Simulation summary

compound	symmetry	functional	remark	result
CrW	Pm-3m	PBE	doubtful	theoretical density 14.13 g cm⁻³; average distance from each atom to its closest neighbor 2.621 angstrom; mean bond length at the Cr site for 8-fold coordination 2.621 angstrom; mean bond length at the W site for 8-fold coordination 2.621 angstrom
ThSc3As4	Pm-3m	r²SCAN	-	theoretical density 6.037 g cm⁻³; average distance from each atom to its closest neighbor 2.840 angstrom; lattice parameter a 5.681 angstrom; mean bond length at the Th site for 6-fold coordination 2.840 angstrom; mean bond length at the Sc site for 6-fold coordination 2.840 angstrom
ordered Hf$_{0.5}$Zr$_{0.5}$Br$_{2}$Cl$_{2}$	P2	PBE+D3(BJ)	-	theoretical density 4.040 g cm⁻³; average distance from each atom to its closest neighbor 2.465 angstrom; lattice parameter a 6.336 angstrom; b lattice parameter 7.654 angstrom; lattice parameter c 6.436 angstrom; β (conventional cell) 105.7 °
ordered Na$_{6}$ZnSe$_{0.5}$S$_{3.5}$	P3m1	r²SCAN	-	theoretical density 2.488 g cm⁻³; average distance from each atom to its closest neighbor 2.600 angstrom; lattice parameter a 8.902 angstrom; lattice parameter c 6.905 angstrom; average distance between each Se atom and its closest neighbour 2.492 angstrom; average distance between each S atom and its closest neighbour 2.357 angstrom